Calculated properties

A (10-14)-oriented surface of PbSnTe2 [R-3m, #166] (outermost layer PbSnTe2, subsurface PbSnTe2) was studied in r2SCAN+rVV10, where its shift of the outer Te atoms toward the vacuum, relative to the slab midplane equals -0.01 angstrom, its shift of the outer Sn atoms toward the vacuum, relative to the slab midplane equals -0.17 angstrom and its shift of the outer Pb atoms toward the vacuum, relative to the slab midplane equals -0.16 angstrom.

A (10-11)-oriented surface of K2Hg7 [P-3m1, #164] (outermost layer a half-occupied layer of K, subsurface Hg) was studied in r2SCAN, where its work function φ equals 2.48 eV.

Interstitial H in Bi10Mo3O24 [C2] (in the growth that favours it most) was studied in r2SCAN with HSE06 band edges, where its E_f(q = +1, E_F = E_VBM) equals -1.89 eV, its E_f(q = 0, E_F = E_VBM) equals 0.83 eV and its E_f(q = -1, E_F = E_VBM) equals 4.17 eV.

Within HSE06, S on F's site in orthorhombic YF3 [Pnma] (site 4c at 0.48 0.25 0.91) (remark: further charges may be stable) is found to have a full width at half maximum of the emission band at 300 K for hole capture at charge -1 of 0.71 eV.

The (110) surface of Cu2BeSnSe4 [I-4] (ending in half a plane of Se over Se and CuSn, from the bulk band edges) was studied in r2SCAN, where its EA equals 4.72 eV.

A (10-2)-oriented surface of Sr6Zn2N [P21/c, #14] (outermost layer Sr, subsurface Sr and Zn) was studied in r2SCAN, where its half the trace of the surface stress tensor (tensile positive) equals 0.2 N/m.

Within r2SCAN, a substitutionally disordered alloy of BxIn1−xP (x = 0.933) [P63mc, #186] is found to have a mixing energy of 119.1 meV/atom, an interaction parameter of mixing Ω_mix of 3.830 eV per shared site, a ρ_calc of 3.26 g/cm³ and a volume in excess of the Vegard's law prediction of 0.2 %.

V_Te migration in ScSb3Te6 [R-3m, #166] (ion charge: -2, path: the easiest) was studied in HSE06 on a learned potential's paths, where its E_mig equals 1.63 eV.

The zirconium self-interstitial (Zr_i) in ZrMo2O8 [C2/m, #12] was studied in r2SCAN+rVV10 with HSE06 band edges, where its E(4+/3+) - E_VBM equals 2.88 eV and its E_CBM - E(4+/3+) equals 1.41 eV.

The barium self-interstitial (Ba_i) in Ba3P2Se8 [P21/c, #14] (in the growth regime where the defect forms most readily) was studied in r2SCAN+rVV10 with HSE06 band edges (remark: further charges may be stable), where its E_f(q = +2, E_F = E_VBM) equals 1.22 eV and its E_f(q = 0, E_F = E_VBM) equals 3.65 eV.

Within r2SCAN, a (0001)-oriented surface of α-MnAs [P63/mmc, #194] (outermost layer a half-occupied layer of As, subsurface Mn) is found to have a work function φ of 5.03 eV.

A mercury-on-copper antisite defect (HgCu) in CuHgSeBr [Pmma, #51] (equilibrated with the crystal's decomposition phases) was studied in r2SCAN+rVV10 with HSE06 band edges (remark: further charges may be stable), where its ΔH_f (E_F = E_VBM + E_g/2) equals 0.59 eV.

Within RPA+ on HSE06's orbitals, V_N migration in wurtzite GaN (triply positive) (remark: not checked against measurements) is found to have an energy barrier of the second-shortest elementary jump (3.18 Å) of 2.52 eV.

Within r2SCAN with HSE06 band edges, a zinc-on-titanium antisite defect (ZnTi) in cubic Zn2Ti3O8 (remark: further charges may be stable) is found to have an unpaired electron number in the q = 0 state of 2, an unpaired electron number in the q = -1 state of 1 and an unpaired electron number in the q = -2 state of 0.00.

Within r2SCAN, Ba5Mg2 [Ibam, #72] is found to have a distance between the nearest barium and magnesium atoms of 3.77 angstrom.

N on Se's site in MgZn7Se8 [F-43m] (site 16e at 0.13 0.13 0.13, in the growth that favours it most) was studied in r2SCAN with HSE06 band edges (remark: further charges may be stable), where its E_f(q = +1, E_F = E_VBM) equals 2.94 eV, its E_f(q = 0, E_F = E_VBM) equals 2.61 eV and its E_f(q = -1, E_F = E_VBM) equals 2.77 eV.